baddeleyite-type HfO2, (Sn_Hf + Cu_i) complex, charge 0, spin 1/2, about C1 symmetry, nucleus: Cu with 3 O at 1.97 to 2.03 Å, 1 Sn at 2.45 Å and 2 Hf at 2.75 Å, part of the defect, 2.45 Å from the atom with the most spin
functional: HSE06
remark: transition-metal guests' couplings missed their lab check; this charge is never the stable one; much of the isotropic part may be the PAW potential's error; the orbital term is left out, and may be large
isotropic ⁶³Cu HFCC: 241 MHz